{"formula": "MgV₂O₆ (magnesium metavanadate)", "sg": "C2/m", "case": "neutral O vacancy defect (Va_O) (3-fold site), 27-atom cell, from the pure elements", "xc": "GGA-PBE", "defect formation enthalpy ΔHf [eV]": 4.30}
{"formula": "SrAg₄AsSb", "sg": "R3m", "case": "neutral Sr vacancy defect (v_Sr), 28-atom cell, from the pure elements", "xc": "MACE-MPA-0 (machine-learned potential)", "defect formation enthalpy ΔHf [eV]": 3.01}
{"formula": "LaBC", "sg": "I4mm", "case": "neutral B vacancy defect (v_B), 24-atom cell, from the pure elements", "xc": "r2SCAN+D4", "defect formation enthalpy ΔHf [eV]": 0.90}
{"formula": "Sn₃Ge₅", "sg": "Amm2", "case": "neutral Cu interstitial defect (Cuᵢ), 32-atom cell, Ge-rich", "xc": "GGA-PBE", "defect formation enthalpy ΔHf [eV]": 1.20}
{"formula": "LuRu₃C", "sg": "Cmmm", "case": "neutral C self-interstitial (Cᵢ), under +2.4% of biaxial strain in the (110) plane (on the ordered crystal's own axes), 30-atom cell, from the pure elements", "xc": "PET-OMAD-S (machine-learned potential)", "defect formation enthalpy ΔHf [eV]": 0.52}
{"formula": "Cs₂PtCl₆ (cesium hexachloroplatinate)", "sg": "Fm3̄m", "case": "neutral Pt vacancy defect (v_Pt), 36-atom cell, from the pure elements", "xc": "GGA-PBE", "defect formation enthalpy ΔHf [eV]": 4.54}
{"formula": "SiGe", "sg": "I4̄m2", "case": "neutral Ge vacancy defect (v_Ge) (next to 4 Ge), 30-atom cell, Si-rich", "xc": "GGA-PBEsol", "defect formation enthalpy ΔHf [eV]": 2.52}
{"formula": "TaNbC", "sg": "P3m1", "case": "neutral Nb vacancy defect (v_Nb), 27-atom cell, from the pure elements", "xc": "LDA", "remark": "doubtful: it includes the strain energy of another functional's geometry", "defect formation enthalpy ΔHf [eV]": 5.60}
{"formula": "Sr₂TiSnO₆", "sg": "I4/m", "case": "neutral Ti-on-Sr antisite (Ti_Sr), 30-atom cell, from the pure elements", "xc": "GGA-PBE", "defect formation enthalpy ΔHf [eV]": 2.00}
{"formula": "Cd4SSeTe2", "sg": "R3m", "case": "neutral Cd interstitial, 32-atom cell, from the pure elements", "xc": "PET-OMat-S (machine-learned potential)", "defect formation enthalpy ΔHf [eV]": 1.53}
{"formula": "Si5C4Ge", "sg": "Cm", "case": "neutral C vacancy (site 4 of 4), 30-atom cell, from the pure elements", "xc": "PBEsol+D3(BJ)", "remark": "doubtful: it includes the strain energy of another functional's geometry", "defect formation enthalpy ΔHf [eV]": 1.22}
{"formula": "Zn2SnGeO6", "sg": "R3", "case": "neutral Sn-on-Zn antisite (site 2 of 2), 40-atom cell, from the pure elements", "xc": "LDA", "remark": "doubtful: it includes the strain energy of another functional's geometry", "defect formation enthalpy ΔHf [eV]": 1.68}
{"formula": "Sc₂AlN₃", "sg": "P2₁/m", "case": "neutral Sc vacancy defect (v_Sc) (site 1 of 2), 24-atom cell, from the pure elements", "xc": "MACE-MPA-0 (machine-learned potential)", "defect formation enthalpy ΔHf [eV]": 8.07}
{"formula": "wurtzite tin carbide", "case": "neutral Sn self-interstitial (Snᵢ), 36-atom cell, C-rich", "xc": "GGA-PBE", "defect formation enthalpy ΔHf [eV]": 7.14}
{"formula": "RbNaH2O2", "sg": "Pm", "case": "neutral H vacancy (site 2 of 2), 48-atom cell, from the pure elements", "xc": "PET-OMat-S (machine-learned potential)", "defect formation enthalpy ΔHf [eV]": 2.61}
{"formula": "HfTiNbN₃", "sg": "I4mm", "case": "neutral Nb-on-Ti antisite (Nb_Ti), 30-atom cell, from the pure elements", "xc": "WC", "remark": "doubtful: it includes the strain energy of another functional's geometry", "defect formation enthalpy ΔHf [eV]": 1.45}